PW91 gives tetragonal Ba₂HfReO₆ [P4/mmm] (under +1.12% shear between [110] and [001]) a mean density of states in a window of roughly ±0.2 eV centred on EF of 0.263 states/eV per atom, a strain-induced change in total energy of 0.460 meV per atom and a shear stress component of 0.939 GPa.
DFT-LDA predicts that rhombohedral InBP₂ [R3m] has a mean density of states in a window of roughly ±0.2 eV centred on EF of 0.102 states/eV per atom.
WC predicts that monoclinic ZrHfSi₂ [P2₁/m] (in the unit cell of ZrTiSi₂) has a mean density of states in a window of roughly ±0.2 eV centred on EF of 0.237 states/eV per atom.
rVV10 predicts that orthorhombic WAg [Cmmm] has a mean density of states in a window of roughly ±0.2 eV centred on EF of 0.706 states/eV per atom and an average vF of 5.643 10⁵ m/s.
DFT (PBE) gives cubic perovskite SrNbO₃ (under uniaxial strain of +2.4% in the [111] direction, other dimensions fixed) (remark: doubtful) a mean density of states in a window of roughly ±0.2 eV centred on EF of 0.246 states/eV per atom.
WC gives Ge-IV (-3% (111) biaxial strain) a mean density of states in a window of roughly ±0.2 eV centred on EF of 0.215 states/eV per atom.
RPBE predicts that rhombohedral Bi₂TiAlO₆ [R3] has a mean density of states in a window of roughly ±0.2 eV centred on EF of 0.325 states/eV per atom.
DFT (PBE) predicts that ScHfNi4 [F-43m] has a mean density of states in a window of roughly ±0.2 eV centred on EF of 0.678 states/eV per atom.
DFT (PBE) gives hexagonal Zn₃B₂Ge₃C₂ [P-6m2] (in the unit cell of Hg₃B₂Ge₃C₂) (remark: doubtful) a mean density of states in a window of roughly ±0.2 eV centred on EF of 0.169 states/eV per atom.
DFT (r2SCAN) predicts that face-centered cubic Pd has a mean density of states in a window of roughly ±0.2 eV centred on EF of 2.045 states/eV per atom and an average vF of 2.923 10⁵ m/s.
DFT (PBE) predicts that rhombohedral ZrMoN₂ [R-3m] has a mean density of states in a window of roughly ±0.2 eV centred on EF of 0.550 states/eV per atom.
rVV10 gives trigonal SnWS₂Se₂ [P3m1] a mean density of states in a window of roughly ±0.2 eV centred on EF of 0.278 states/eV per atom, a Hill shear modulus of 23.29 GPa, a Young's modulus E in the Hill approximation of 58.91 GPa, an elastic modulus C11 of 124.8 GPa, an elastic modulus C12 of 32.74 GPa and an elastic modulus C13 of 17.46 GPa.
DFT-LDA gives CoAg [P-3m1] a mean density of states in a window of roughly ±0.2 eV centred on EF of 0.646 states/eV per atom, an average vF of 4.390 10⁵ m/s, a spin polarization near EF of -51.73 % and a maximum spin magnetic moment on a single atom of 1.665 Bohr magnetons.
WC predicts that orthorhombic NbOTe [Pmn2₁] (at p = 20 GPa) has a mean density of states in a window of roughly ±0.2 eV centred on EF of 0.528 states/eV per atom.
DFT-LDA gives cubic CrH₂ [Fm-3m] (remark: not the ground state) a mean density of states in a window of roughly ±0.2 eV centred on EF of 0.713 states/eV per atom, an average vF of 3.094 10⁵ m/s and a maximum spin magnetic moment on a single atom of 0.000 Bohr magnetons.
DFT (PBE) predicts that tetragonal Co₂PdPtCu₄ [P4mm] has a mean density of states in a window of roughly ±0.2 eV centred on EF of 0.744 states/eV per atom, a spin polarization near EF of -50.67 % and a maximum spin magnetic moment on a single atom of 1.777 Bohr magnetons.